DFT (PBE) run on titanium disulphide [I-42d], (110) surface plane, 9.5 Å thin film finished: VBM depth below vacuum = 6.46 eV
DFT (PBE) run on FeSi-type manganese silicide finished: magnetization M = 0.49 μB/atom [experimental value: saturation moment per atom = 0.2 μB (B20, spontaneous moment per Mn; helimagnetic in zero field)]
DFT (PBE) run on La2AlGaSe6 [R3] finished: ρ_calc = 4.355 g/cc, average nearest-neighbour interatomic distance = 2.472 Å, a = 7.131 Å, unit cell dimension c = 22.04 Å, average distance between Ga and its 3 nearest neighbours = 2.349 Å, average distance between Al and its 3 nearest neighbours = 2.323 Å
HSE06@PBE run on BaLa2ZrO6 [P21/c], (001) surface plane, 9.0 Å thin film finished: electron affinity (EA) = 1.45 eV
DFT-LDA run on NiFe [R-3m], (10-10) surface plane, 3.6 Å thin film finished: electronic DOS in a window of about ±0.2 eV centered on the Fermi energy = 1.244 states/eV per atom, spin polarization near the Fermi level = -70.94 %, maximum site-projected spin moment = 2.952 Bohr magnetons
PET-MAD-S 1.6 (machine-learned potential) run on NaSn2 [C2/m], neutral Na interstitial (Na_i), Na-rich case, periodic cell with 24 atoms finished: E_f = 0.39 eV
PBEsol+U run on delafossite PdCoO2, (11-20) surface plane, 4.3 Å thin film (remark: doubtful: it includes the strain energy of another functional's geometry) finished: γ_surf = 1.89 J/m²
WC run on Ti5Ga4 [P63/mcm] finished: electronic DOS in a window of about ±0.4 eV centered on the Fermi energy = 1.050 states/eV per atom
DFT (PBE) run on nickel monogermanide, slab model of the (001) surface, thickness t ≈ 9 Å (remark: doubtful) finished: electronic DOS in a window of about ±0.2 eV centered on the Fermi energy = 0.483 states/eV per atom
DFT (r2SCAN) run on KMgNiO6I [P312], (11-20) surface plane, 5.2 Å thin film finished: maximum site-projected spin moment = 1.041 Bohr magnetons
HSE06@PBE run on Na2MgCl4 [Pbam], (100) surface, 13.7 Å film finished: electron affinity (EA) = 2.53 eV
PET-OMAD-S (machine-learned potential) run on RuIr [P-6m2], (11-20) surface plane, 6.8 Å thin film finished: γ_surf = 3.49 J/m²
MACE-MPA-0 (machine-learned potential) run on Ti3Ni3GeSi2 [P-6] finished: C44 = 119.6 GPa, ω_max(Γ) of the simulation cell = 379.9 1/cm
DFT (r2SCAN) run on MgZn2Se3 [P3m1] finished: a = 4.066 Å, unit cell dimension c = 9.990 Å
DFT (PBE) run on Ga2AlAs3 [Imm2], (010) surface, 6.1 Å film finished: electron affinity (EA) = 4.86 eV
DFT (PBEsol) run on Co3Ru [P63/mmc], (0001) surface plane, 6.0 Å thin film finished: γ_surf = 2.74 J/m²
DFT (PBE) run on GaAlO3 [R3c], substitutional Hg on the Ga site (Hg_Ga), 1 in every 8 substituted finished: cell spin magnetic moment = 0.998 Bohr magnetons, maximum site-projected spin moment = 0.149 Bohr magnetons
DFT (r2SCAN) run on Sn2CGe [P-4m2] finished: electronic DOS in a window of about ±0.4 eV centered on the Fermi energy = 0.169 states/eV per atom
PBE+D3(BJ) run on Sn3S2Se3Te [Cm] finished: average layer-to-layer distance = 6.083 Å
DFT (r2SCAN) run on Cd2SO [P4/mmm] finished: volume = 16.8 Å3/atom
HSE06@PBE run on silicon(IV) selenide [I-42d] finished: calculated minimum direct band gap = 3.470 eV
PBE+D3 run on cubic boron monoarsenide [F-43m] (remark: doubtful: it includes the strain energy of another functional's geometry) finished: E_form = -0.03 eV atom⁻¹
DFT (PBE) run on Ga5N2P2As [R3m], (11-20) surface, 7.2 Å film finished: electron affinity (EA) = 4.14 eV
DFT (r2SCAN) run on ThPb [R-3m] finished: calculated bandgap energy = 0.00 eV
r2SCAN0 run on ordered Mg0.25Cd0.75O [P-43m] (remark: doubtful: it includes the strain energy of another functional's geometry) finished: ΔH_mix relative to CdO (F-43m) and MgO (F-43m) = 3.634 meV atom⁻¹
AM05 run on bcc elemental tantalum finished: electronic DOS in a window of about ±0.2 eV centered on the Fermi energy = 1.299 states/eV per atom, Fermi-surface average of v_F = 6.146 10⁵ m/s
DFT (r2SCAN) run on MnP-type palladium monosilicide, (100) surface plane, 11.1 Å thin film finished: electronic DOS in a window of about ±0.2 eV centered on the Fermi energy = 0.359 states/eV per atom
WC run on full-Heusler Ni2MnSn, (110) surface plane, 8.6 Å thin film finished: vacuum work function = 4.30 eV
HSE06@PBE run on LuYO3 [P3m1], (11-20) surface, 7.2 Å film finished: calculated bandgap energy = 4.31 eV
r2SCAN+rVV10 run on SnGe3 [R3m] (remark: doubtful: it includes the strain energy of another functional's geometry) finished: E_form = 0.05 eV atom⁻¹
DFT (PBEsol) run on HfZrCN [R3m], (11-20) surface, 6.5 Å film finished: vacuum work function = 3.41 eV
PBE+D3(BJ) run on beta-tin-type InSb [I-4m2], (100) surface, 14.5 Å film finished: electronic DOS in a window of about ±0.2 eV centered on the Fermi energy = 0.472 states/eV per atom